DFT results

r2SCAN+D3(BJ) gives the As_Se defect (site 4 of 5) in Pt3HfSe5Te3 (P3m1) (sublattice concentration 1/15) a substitution energy of 0.19 eV.